First-principles data

At the DFT-r2SCAN level, a hydroxyl's O at interstitial H (charge +1) in amorphous multicomponent oxide with In, Ga and Zn cations in a mole ratio of 3:2:1 (remark: such values missed their lab check; a learned potential made the glass; some sites include a lasting rearrangement of the glass) shows an absolute value of C_Q(¹⁷O), averaged over 8 sites of 5.76 MHz, a min abs(C_Q) of ¹⁷O over 8 sites of 4.96 MHz, a highest absolute value of C_Q(¹⁷O) across 8 sites of 7.07 MHz and a ¹⁷O NQCC (C_Q) magnitude scatter (1σ, N = 8 sites) of 0.75 MHz.
According to HSE06 on r2SCAN geometries, a hydroxyl's O at interstitial H (charge -1; with two electrons trapped on metals) in amorphous InGaO_x (In/Ga = 1/1) (remark: such values missed their lab check; a learned potential made the glass; some sites may ionize in a larger cell; some sites aren't minima in HSE06; most sites include a lasting rearrangement of the glass; most sites are probably less stable than at charge +1) has an absolute value of C_Q(¹⁷O), averaged over 16 sites of 5.13 MHz, a min abs(C_Q) of ¹⁷O over 16 sites of 3.57 MHz, a highest absolute value of C_Q(¹⁷O) across 16 sites of 7.09 MHz, a ¹⁷O NQCC (C_Q) magnitude scatter (1σ, N = 16 sites) of 0.90 MHz, an unsigned ¹⁷O QCC (C_Q), avg. of the 3 O(2 In, 1 Ga) sites of 4.55 MHz and a size of the quadrupole coupling C_Q of ¹⁷O (mean over the 4 sites where it's bonded to 3 In) of 5.41 MHz.
According to DFT-r2SCAN, a hydroxyl's O at an O vacancy holding two H (charge +2) in amorphous multicomponent oxide with In, Ga and Zn cations in a mole ratio of 1:2:1 (remark: such values missed their lab check; a learned potential made the glass; some sites include a lasting rearrangement of the glass) has an absolute value of C_Q(¹⁷O), averaged over 4 sites of 6.09 MHz, a min abs(C_Q) of ¹⁷O over 4 sites of 5.33 MHz, a highest absolute value of C_Q(¹⁷O) across 4 sites of 6.78 MHz and a ¹⁷O NQCC (C_Q) magnitude scatter (1σ, N = 4 sites) of 0.59 MHz.
According to HSE06 on r2SCAN geometries, the O atom (of those within 4 Å) whose 1s level changes most at an O vacancy (charge 0) in amorphous GaZnO_x (Ga/Zn = 1/1) (remark: such values missed their lab check; a learned potential made the glass) has an absolute value of C_Q(¹⁷O), averaged over 8 sites of 4.56 MHz, a min abs(C_Q) of ¹⁷O over 8 sites of 2.78 MHz, a highest absolute value of C_Q(¹⁷O) across 8 sites of 6.54 MHz and a ¹⁷O NQCC (C_Q) magnitude scatter (1σ, N = 8 sites) of 1.30 MHz.
According to LAK on r2SCAN geometries, the O atom (of those within 4 Å) whose 1s level changes most at an O vacancy holding two H (charge 0) in amorphous multicomponent oxide with In, Ga and Zn cations in a mole ratio of 3:1:2 (remark: such values missed their lab check; a learned potential made the glass; some sites include a lasting rearrangement of the glass) has an absolute value of C_Q(¹⁷O), averaged over 5 sites of 3.39 MHz, a min abs(C_Q) of ¹⁷O over 5 sites of 1.50 MHz, a highest absolute value of C_Q(¹⁷O) across 5 sites of 5.59 MHz and a ¹⁷O NQCC (C_Q) magnitude scatter (1σ, N = 5 sites) of 1.81 MHz.
According to LAK on r2SCAN geometries, a hydroxyl's O at interstitial H (charge -1; with two electrons trapped on metals) in amorphous InGaO_x (In/Ga = 1/2) (remark: such values missed their lab check; a learned potential made the glass; some sites may ionize in a larger cell; most sites include a lasting rearrangement of the glass; most sites are probably less stable than at charge +1) has an absolute value of C_Q(¹⁷O), averaged over 8 sites of 5.97 MHz, a min abs(C_Q) of ¹⁷O over 8 sites of 5.05 MHz, a highest absolute value of C_Q(¹⁷O) across 8 sites of 6.70 MHz and a ¹⁷O NQCC (C_Q) magnitude scatter (1σ, N = 8 sites) of 0.60 MHz.
According to DFT-r2SCAN, the O atom (of those within 4 Å) whose 1s level changes most at interstitial H (charge -1) in amorphous multicomponent oxide with In, Ga and Zn cations in a mole ratio of 2:1:1 (remark: such values missed their lab check; a learned potential made the glass; some sites include a lasting rearrangement of the glass; most sites probably have a lower form) has an absolute value of C_Q(¹⁷O), averaged over 27 sites of 3.69 MHz, a min abs(C_Q) of ¹⁷O over 27 sites of 1.35 MHz, a highest absolute value of C_Q(¹⁷O) across 27 sites of 5.56 MHz, a ¹⁷O NQCC (C_Q) magnitude scatter (1σ, N = 27 sites) of 1.28 MHz, a size of the quadrupole coupling C_Q of ¹⁷O (mean over the 3 sites where it's bonded to 2 In, 1 Ga and 1 Zn) of 2.11 MHz and an unsigned ¹⁷O QCC (C_Q), avg. of the 5 O(2 In, 1 Zn) sites of 4.45 MHz.
At the DFT-r2SCAN level, the O atom (of those within 4 Å) whose 1s level changes most at an O vacancy (charge 0) in amorphous multicomponent oxide with In, Ga and Zn cations in a mole ratio of 1:1:2 (remark: such values missed their lab check; a learned potential made the glass; some sites may ionize in a larger cell; some sites aren't minima in HSE06; some sites include a lasting rearrangement of the glass) shows an absolute value of C_Q(¹⁷O), averaged over 21 sites of 2.87 MHz, a min abs(C_Q) of ¹⁷O over 21 sites of 0.90 MHz, a highest absolute value of C_Q(¹⁷O) across 21 sites of 5.65 MHz, a ¹⁷O NQCC (C_Q) magnitude scatter (1σ, N = 21 sites) of 1.20 MHz, a size of the quadrupole coupling C_Q of ¹⁷O (mean over the 4 sites where it's bonded to 1 In, 1 Ga and 2 Zn) of 2.82 MHz and an unsigned ¹⁷O QCC (C_Q), avg. of the 3 O(1 In, 3 Zn) sites of 1.34 MHz.
At the HSE06 on r2SCAN geometries level, the O atom (of those within 4 Å) whose 1s level changes most at an O vacancy (charge +2) in amorphous InGaZnO4 of low density (4.75 g/cm³) (remark: such values missed their lab check; a learned potential made the glass; some sites aren't minima in HSE06; some sites include a lasting rearrangement of the glass) shows an absolute value of C_Q(¹⁷O), averaged over 31 sites of 4.72 MHz, a min abs(C_Q) of ¹⁷O over 31 sites of 1.72 MHz, a highest absolute value of C_Q(¹⁷O) across 31 sites of 6.92 MHz, a ¹⁷O NQCC (C_Q) magnitude scatter (1σ, N = 31 sites) of 1.62 MHz, an unsigned ¹⁷O QCC (C_Q), avg. of the 3 O(2 Ga, 1 Zn) sites of 5.09 MHz and an unsigned ¹⁷O QCC (C_Q), avg. of the 4 O(2 In, 1 Ga) sites of 5.31 MHz.
At the LAK on r2SCAN geometries level, the O atom (of those within 4 Å) whose 1s level changes most at an O vacancy holding one H (charge +1) in amorphous InGaO_x (In/Ga = 1/5) (remark: such values missed their lab check; a learned potential made the glass; some sites include a lasting rearrangement of the glass) shows an absolute value of C_Q(¹⁷O), averaged over 6 sites of 4.06 MHz, a min abs(C_Q) of ¹⁷O over 6 sites of 1.72 MHz, a highest absolute value of C_Q(¹⁷O) across 6 sites of 5.31 MHz and a ¹⁷O NQCC (C_Q) magnitude scatter (1σ, N = 6 sites) of 1.40 MHz.
At the LAK on r2SCAN geometries level, the O atom (of those within 4 Å) whose 1s level changes most at an O vacancy (charge 0) in amorphous InZnO_x (In/Zn = 2/1) (remark: such values missed their lab check; a learned potential made the glass; some sites may ionize in a larger cell) shows an absolute value of C_Q(¹⁷O), averaged over 5 sites of 3.47 MHz, a min abs(C_Q) of ¹⁷O over 5 sites of 1.39 MHz, a highest absolute value of C_Q(¹⁷O) across 5 sites of 5.24 MHz and a ¹⁷O NQCC (C_Q) magnitude scatter (1σ, N = 5 sites) of 1.63 MHz.
According to HSE06 on r2SCAN geometries, the O atom (of those within 4 Å) whose 1s level changes most at an O vacancy holding one H (charge +1) in amorphous InGaO_x (In/Ga = 2/1) (remark: such values missed their lab check; a learned potential made the glass; some sites include a lasting rearrangement of the glass) has an absolute value of C_Q(¹⁷O), averaged over 5 sites of 4.14 MHz, a min abs(C_Q) of ¹⁷O over 5 sites of 2.73 MHz, a highest absolute value of C_Q(¹⁷O) across 5 sites of 5.36 MHz and a ¹⁷O NQCC (C_Q) magnitude scatter (1σ, N = 5 sites) of 1.21 MHz.
At the LAK on r2SCAN geometries level, the O atom (of those within 4 Å) whose 1s level changes most at an O vacancy holding two H (charge 0) in amorphous In-Ga-Zn oxide (In:Ga:Zn = 1:1:4) (remark: such values missed their lab check; a learned potential made the glass; some sites include a lasting rearrangement of the glass) shows an absolute value of C_Q(¹⁷O), averaged over 4 sites of 2.30 MHz, a min abs(C_Q) of ¹⁷O over 4 sites of 1.93 MHz, a highest absolute value of C_Q(¹⁷O) across 4 sites of 3.01 MHz and a ¹⁷O NQCC (C_Q) magnitude scatter (1σ, N = 4 sites) of 0.51 MHz.
At the DFT-r2SCAN level, a hydroxyl's O at interstitial H (charge -1; with two electrons trapped on metals) in amorphous In-Zn oxide (In:Zn = 1:1) (remark: such values missed their lab check; a learned potential made the glass; most sites may ionize in a larger cell; some sites aren't minima in HSE06; most sites include a lasting rearrangement of the glass; most sites are probably less stable than at charge +1) shows an absolute value of C_Q(¹⁷O), averaged over 16 sites of 5.04 MHz, a min abs(C_Q) of ¹⁷O over 16 sites of 2.66 MHz, a highest absolute value of C_Q(¹⁷O) across 16 sites of 7.03 MHz, a ¹⁷O NQCC (C_Q) magnitude scatter (1σ, N = 16 sites) of 1.43 MHz, an unsigned ¹⁷O QCC (C_Q), avg. of the 6 O(2 In, 1 Zn) sites of 4.79 MHz and a size of the quadrupole coupling C_Q of ¹⁷O (mean over the 5 sites where it's bonded to 3 In) of 5.43 MHz.
At the DFT-r2SCAN level, the O atom (of those within 4 Å) whose 1s level changes most at interstitial H (charge -1) in amorphous InZnO_x (In/Zn = 1/2) (remark: such values missed their lab check; a learned potential made the glass; some sites may ionize in a larger cell; some sites aren't minima in HSE06; some sites include a lasting rearrangement of the glass; most sites probably have a lower form) shows an absolute value of C_Q(¹⁷O), averaged over 8 sites of 2.71 MHz, a min abs(C_Q) of ¹⁷O over 8 sites of 1.07 MHz, a highest absolute value of C_Q(¹⁷O) across 8 sites of 4.87 MHz and a ¹⁷O NQCC (C_Q) magnitude scatter (1σ, N = 8 sites) of 1.17 MHz.
At the DFT-r2SCAN level, the O atom (of those within 4 Å) whose 1s level changes most at an O vacancy (charge 0) in amorphous multicomponent oxide with In, Ga and Zn cations in a mole ratio of 5:1:6 (remark: such values missed their lab check; a learned potential made the glass; some sites may ionize in a larger cell; some sites include a lasting rearrangement of the glass) shows an absolute value of C_Q(¹⁷O), averaged over 15 sites of 3.01 MHz, a min abs(C_Q) of ¹⁷O over 15 sites of 1.00 MHz, a highest absolute value of C_Q(¹⁷O) across 15 sites of 5.57 MHz and a ¹⁷O NQCC (C_Q) magnitude scatter (1σ, N = 15 sites) of 1.28 MHz.
According to LAK on r2SCAN geometries, the O atom (of those within 4 Å) whose 1s level changes most at an O vacancy holding one H (charge +1) in amorphous multicomponent oxide with In, Ga and Zn cations in a mole ratio of 2:1:2 (remark: such values missed their lab check; a learned potential made the glass; some sites include a lasting rearrangement of the glass) has an absolute value of C_Q(¹⁷O), averaged over 12 sites of 2.93 MHz, a min abs(C_Q) of ¹⁷O over 12 sites of 1.47 MHz, a highest absolute value of C_Q(¹⁷O) across 12 sites of 5.45 MHz and a ¹⁷O NQCC (C_Q) magnitude scatter (1σ, N = 12 sites) of 1.18 MHz.
According to DFT-r2SCAN, the O atom (of those within 4 Å) whose 1s level changes most at an O vacancy holding one H (charge +1) in amorphous In-Ga-Zn oxide (In:Ga:Zn = 10:1:1) (remark: such values missed their lab check; a learned potential made the glass) has an absolute value of C_Q(¹⁷O), averaged over 12 sites of 2.73 MHz, a min abs(C_Q) of ¹⁷O over 12 sites of 1.37 MHz, a highest absolute value of C_Q(¹⁷O) across 12 sites of 5.46 MHz, a ¹⁷O NQCC (C_Q) magnitude scatter (1σ, N = 12 sites) of 1.38 MHz, a size of the quadrupole coupling C_Q of ¹⁷O (mean over the 3 sites where it's bonded to 3 In) of 4.09 MHz and a size of the quadrupole coupling C_Q of ¹⁷O (mean over the 3 sites where it's bonded to 4 In) of 2.28 MHz.
At the HSE06 on r2SCAN geometries level, a hydroxyl's O at an O vacancy holding two H (charge +2) in amorphous multicomponent oxide with In, Ga and Zn cations in a mole ratio of 3:1:1 (remark: such values missed their lab check; a learned potential made the glass) shows an absolute value of C_Q(¹⁷O), averaged over 4 sites of 5.52 MHz, a min abs(C_Q) of ¹⁷O over 4 sites of 4.83 MHz, a highest absolute value of C_Q(¹⁷O) across 4 sites of 6.24 MHz and a ¹⁷O NQCC (C_Q) magnitude scatter (1σ, N = 4 sites) of 0.70 MHz.
According to DFT-r2SCAN, the O atom (of those within 4 Å) whose 1s level changes most at an O vacancy holding one H (charge -1; with two electrons trapped on metals) in amorphous multicomponent oxide with In, Ga and Zn cations in a mole ratio of 1:3:6 (remark: such values missed their lab check; a learned potential made the glass; some sites may ionize in a larger cell; some sites aren't minima in HSE06; some sites include a lasting rearrangement of the glass; most sites are probably less stable than at charge +1) has an absolute value of C_Q(¹⁷O), averaged over 12 sites of 3.21 MHz, a min abs(C_Q) of ¹⁷O over 12 sites of 1.07 MHz, a highest absolute value of C_Q(¹⁷O) across 12 sites of 5.38 MHz and a ¹⁷O NQCC (C_Q) magnitude scatter (1σ, N = 12 sites) of 1.61 MHz.
According to HSE06 on r2SCAN geometries, the O atom (of those within 4 Å) whose 1s level changes most at an O vacancy (charge +2) in amorphous InZnO_x (In/Zn = 5/1) (remark: such values missed their lab check; a learned potential made the glass; some sites aren't minima in HSE06; some sites include a lasting rearrangement of the glass) has an absolute value of C_Q(¹⁷O), averaged over 8 sites of 3.31 MHz, a min abs(C_Q) of ¹⁷O over 8 sites of 1.22 MHz, a highest absolute value of C_Q(¹⁷O) across 8 sites of 6.11 MHz and a ¹⁷O NQCC (C_Q) magnitude scatter (1σ, N = 8 sites) of 1.75 MHz.
According to LAK on r2SCAN geometries, a hydroxyl's O at interstitial H (charge -1; with two electrons trapped on metals) in amorphous InZnO_x (In/Zn = 1/5) (remark: such values missed their lab check; a learned potential made the glass; most sites may ionize in a larger cell; some sites include a lasting rearrangement of the glass; most sites are probably less stable than at charge +1) has an absolute value of C_Q(¹⁷O), averaged over 8 sites of 5.42 MHz, a min abs(C_Q) of ¹⁷O over 8 sites of 3.31 MHz, a highest absolute value of C_Q(¹⁷O) across 8 sites of 7.35 MHz, a ¹⁷O NQCC (C_Q) magnitude scatter (1σ, N = 8 sites) of 1.47 MHz, an unsigned ¹⁷O QCC (C_Q), avg. of the 3 O(1 In, 2 Zn) sites of 5.46 MHz and a size of the quadrupole coupling C_Q of ¹⁷O (mean over the 3 sites where it's bonded to 3 Zn) of 4.61 MHz.